| compound | functional | shear modulus (Hill average) [GPa] | Young's modulus (Hill average) [GPa] | elastic constant C11 [GPa] | elastic constant C12 [GPa] | elastic constant C44 [GPa] | observed |
|---|---|---|---|---|---|---|---|
| rock-salt AlN | DFT (PBE) | 224.8 | 520.0 | 433.2 | 161.8 | 315.2 | AlN (P63mc): shear modulus 130.8 GPa; AlN (hexagonal, P63mc): Young's modulus 308 GPa (ceramic) |